{"formula": "La6Cu3Ni", "sg": "Amm2", "xc": "r²SCAN", "mean separation ⟨d⟩ between nickel and its 8 closest neighbors [Å]": 3.090}
{"formula": "La2Ni8SiGe", "sg": "Immm", "xc": "HSE06", "density of states within about 0.4 eV of the Fermi energy [states/eV per atom]": 0.413, "energy of mixing ΔE_mix (reference states: LaNi4Si and LaNi4Ge, both in space group Cmmm) [meV per atom]": -0.405}
{"formula": "orthorhombic AlSc2N3", "sg": "Immm, no. 71", "case": "-0.5% [001] uniaxial strain", "xc": "HSE06", "volume [A^3/atom]": 10.4}
{"formula": "CuSn2Sb", "sg": "R-3m", "case": "on the lattice of AuSn2Sb", "xc": "r²SCAN", "ρλ figure of merit for c-axis transport [10⁻¹⁶ Ω m²]": 8.544}